Calculated properties

[SCAN] W₂ZrTiN₄ (P3m1, no. 156) (remark: doubtful: it includes the strain energy of another functional's geometry): formation energy from the elements = -0.91 eV atom⁻¹
[LDA] VFe₄AlPb₂ (R3̄m, no. 166) (remark: doubtful: it includes the strain energy of another functional's geometry): formation energy from the elements = 0.21 eV atom⁻¹
[HSE06] BaAl₂Ge₂O₈ (P3̄, no. 147) (remark: doubtful: it includes the strain energy of another functional's geometry): formation energy from the elements = -2.62 eV atom⁻¹
[MS2] Hf₂RuPd (Fm3̄m, no. 225): formation energy from the elements = -0.66 eV atom⁻¹
[r²SCAN-L] Mg₂AuIn (Fm3̄m, no. 225): formation energy from the elements = -0.26 eV atom⁻¹
[BLYP+SOC] SrMgAu₂Si₂ (P3̄m1, no. 164) (remark: doubtful: it includes the strain energy of another functional's geometry): formation energy from the elements = -0.46 eV atom⁻¹
[HSE06] ordered Mg₀.₂Hg₀.₈S (R3m, no. 160): formation energy from the elements = -0.51 eV atom⁻¹
[WC] Ta2TiB6 (P6/mmm): formation energy from the elements = -0.86 eV atom⁻¹
[LDA] ScAgCuCd (F4̄3m, no. 216) (remark: doubtful: it includes the strain energy of another functional's geometry): formation energy from the elements = -0.23 eV atom⁻¹
[PET-OMAD-S+D3(BJ) (machine-learned potential)] ordered InP₀.₂As₀.₈ (I4̄m2, no. 119): formation energy from the elements = -0.13 eV atom⁻¹
[PET-OMat-S (machine-learned potential)] Na₂LaBiS₄ (P2/m, no. 10): formation energy from the elements = -1.31 eV atom⁻¹
[rSCAN] SrCO₃ (Imm2, no. 44) (remark: doubtful: it includes the strain energy of another functional's geometry): formation energy from the elements = -2.43 eV atom⁻¹; vs experimental value: SrCO3 (Pnma): formation enthalpy = -1220.1 kJ/mol (298 K)
[r²SCAN+SOC] Ti₂Ge (I4/mcm, no. 140): formation energy from the elements = -0.62 eV atom⁻¹
[HSE06] RhNi4Al5 (P4/mmm) (remark: doubtful: it includes the strain energy of another functional's geometry): formation energy from the elements = -0.84 eV atom⁻¹
[BEEF-vdW] Sc₄PAsBi₂ (P2/m, no. 10): formation energy from the elements = -0.98 eV atom⁻¹
[WC] B4P3Sb (P3m1): formation energy from the elements = -0.12 eV atom⁻¹
[LDA] Hg₂Zn₄S₅Se (R3m, no. 160) (remark: doubtful: it includes the strain energy of another functional's geometry): formation energy from the elements = -0.60 eV atom⁻¹
[SevenNet-0 (machine-learned potential)] Ba₂CeRuO₆ (Fm3̄m, no. 225): formation energy from the elements = -2.53 eV atom⁻¹
[SOGGA] LaScO₃ (R3c, no. 161) (remark: doubtful: it includes the strain energy of another functional's geometry): formation energy from the elements = -3.55 eV atom⁻¹
[r²SCAN+rVV10] Cs₂AuAs (Cmcm, no. 63): formation energy from the elements = -0.63 eV atom⁻¹
[r2SCAN] Mg₂Pb₂SSe₃ (P3m1, no. 156): formation energy from the elements = -0.94 eV atom⁻¹
[r²SCAN+rVV10+SOC] CaPb4Se5 (I4/m): formation energy from the elements = -0.91 eV atom⁻¹
[LDA] La₂RuTe (R3̄m, no. 166) (remark: doubtful: it includes the strain energy of another functional's geometry): formation energy from the elements = -0.71 eV atom⁻¹
[PBEsol] Rb₂PdF₂IBr (Pm, no. 6): formation energy from the elements = -1.66 eV atom⁻¹